{"formula": "SmFe2B6", "sg": "Immm, orthorhombic", "case": "(121) surface plane", "xc": "BEEF-vdW, on RPBE's structures", "adsorption energy of H by BEEF-vdW [eV]": -0.74, "adsorption energy of CO by BEEF-vdW [eV]": -1.63, "adsorption energy of H less that of CO by BEEF-vdW [eV]": 0.89}
{"formula": "Mg2Pb", "sg": "Pnma, orthorhombic", "case": "(210) surface plane", "xc": "BEEF-vdW, on RPBE's structures", "adsorption energy of H by BEEF-vdW [eV]": -0.35, "adsorption energy of CO by BEEF-vdW [eV]": -0.35, "adsorption energy of H less that of CO by BEEF-vdW [eV]": 0.00}
{"formula": "NbRh", "sg": "Pmma, orthorhombic", "case": "(100) surface plane, slab: large", "xc": "BEEF-vdW, on RPBE's structures", "adsorption energy of H by BEEF-vdW [eV]": -0.68}
{"formula": "hollandite-type KCr4O8", "case": "(100) surface plane", "xc": "BEEF-vdW, on RPBE's structures", "adsorption energy of H by BEEF-vdW [eV]": -1.13, "adsorption energy of O by BEEF-vdW [eV]": 0.97, "adsorption energy of H less that of O by BEEF-vdW [eV]": -2.09}
{"formula": "Zr2TaSi2", "sg": "P4/mbm", "case": "(211) surface", "xc": "BEEF-vdW, on RPBE's structures", "adsorption energy of H by BEEF-vdW [eV]": -1.21}
{"formula": "HfZr5C5", "sg": "Cm, monoclinic", "case": "(131) surface plane, slab: large", "xc": "BEEF-vdW, on RPBE's structures", "adsorption energy of H by BEEF-vdW [eV]": -0.99}
{"formula": "V3GaC", "sg": "Cmcm", "case": "(130) surface", "xc": "BEEF-vdW, on RPBE's structures", "adsorption energy of H by BEEF-vdW [eV]": -0.89}
{"formula": "ZnRu2O6", "sg": "P321, trigonal", "case": "(10-10) surface plane", "xc": "BEEF-vdW, on RPBE's structures", "adsorption energy of H by BEEF-vdW [eV]": -0.98, "adsorption energy of S by BEEF-vdW [eV]": -0.01, "adsorption energy of H less that of S by BEEF-vdW [eV]": -0.97}
{"formula": "HfTaC2", "sg": "R-3m, rhombohedral", "case": "(10-14) surface plane", "xc": "BEEF-vdW, on RPBE's structures", "adsorption energy of H by BEEF-vdW [eV]": 0.15}
{"formula": "Sc3ZrO", "sg": "Cm, monoclinic", "case": "(100) surface plane", "xc": "BEEF-vdW, on RPBE's structures", "adsorption energy of H by BEEF-vdW [eV]": -1.13}
{"formula": "SmRhBi", "sg": "Pnma, orthorhombic", "case": "(210) surface plane", "xc": "BEEF-vdW, on RPBE's structures", "adsorption energy of H by BEEF-vdW [eV]": -0.48, "adsorption energy of OOH by BEEF-vdW [eV]": 1.90, "adsorption energy of H less that of OOH by BEEF-vdW [eV]": -2.38}
{"formula": "Li2Pd", "sg": "P6/mmm, hexagonal", "case": "(10-10) surface plane", "xc": "BEEF-vdW, on RPBE's structures", "adsorption energy of H by BEEF-vdW [eV]": -0.14}
{"formula": "NaZnGe", "sg": "Imm2, orthorhombic", "case": "(011) surface plane", "xc": "BEEF-vdW, on RPBE's structures", "remark": "relaxed again to a volume 11% larger than its try's", "adsorption energy of H by BEEF-vdW [eV]": -0.22, "adsorption energy of CO by BEEF-vdW [eV]": -0.30, "adsorption energy of H less that of CO by BEEF-vdW [eV]": 0.08}
{"formula": "Nb4CoSi", "sg": "P4/mcc, tetragonal", "case": "(211) surface plane", "xc": "BEEF-vdW, on RPBE's structures", "adsorption energy of H by BEEF-vdW [eV]": -0.89}
{"formula": "CsRh2As2", "sg": "I4/mmm, tetragonal", "case": "(001) surface plane", "xc": "BEEF-vdW, on RPBE's structures", "adsorption energy of H by BEEF-vdW [eV]": 0.62, "adsorption energy of S by BEEF-vdW [eV]": -0.72, "adsorption energy of H less that of S by BEEF-vdW [eV]": 1.34}
{"formula": "AlB2", "sg": "P6/mmm", "case": "(0001) surface", "xc": "BEEF-vdW, on RPBE's structures", "adsorption energy of H by BEEF-vdW [eV]": -0.33}
{"formula": "Ti8CO4", "sg": "P-4m2, tetragonal", "case": "(100) surface plane", "xc": "BEEF-vdW, on RPBE's structures", "adsorption energy of H by BEEF-vdW [eV]": -0.80}
{"formula": "Ru3Ir5", "sg": "I-4m2", "case": "(114) surface", "xc": "BEEF-vdW, on RPBE's structures", "adsorption energy of H by BEEF-vdW [eV]": -0.40, "adsorption energy of S by BEEF-vdW [eV]": -2.39, "adsorption energy of H less that of S by BEEF-vdW [eV]": 1.99}
{"formula": "ScRhZn", "sg": "Cmcm, orthorhombic", "case": "(130) surface plane", "xc": "BEEF-vdW, on RPBE's structures", "adsorption energy of H by BEEF-vdW [eV]": -0.42, "adsorption energy of CO by BEEF-vdW [eV]": -1.45, "adsorption energy of H less that of CO by BEEF-vdW [eV]": 1.04}
{"formula": "face-centered cubic Ir", "case": "(111) surface plane", "xc": "BEEF-vdW, on RPBE's structures", "adsorption energy of H by BEEF-vdW [eV]": -0.27, "adsorption energy of O by BEEF-vdW [eV]": 0.69, "adsorption energy of H less that of O by BEEF-vdW [eV]": -0.96}